Simulation summary

When rhombohedral BaClGeHf [R3m, No. 160] is calculated with DFT (PBEsol), the density of states within about 0.2 eV of the Fermi energy is 0.572 states/eV per atom and the mean Fermi velocity ⟨v_F⟩ is 3.877 10⁵ m/s. When CaPb2Zr3O9 [P4mm] is calculated with optB88-vdW, the theoretical minimum direct band gap is 3.180 eV. We ran DFT (PBEsol) on hexagonal Ag3GeLa3Si2 [P-6, No. 174] ((0001) biaxial strain, ε = +1%) (remark: doubtful) and found that its density of states within about 0.2 eV of the Fermi energy is 0.177 states/eV per atom. We ran HSE03 on a free-standing 2D crystal of Hf3Se8Zr (+1.5% uniaxial strain along the shortest lattice vector) and found that its theoretical VBM–CBM gap is 1.10 eV.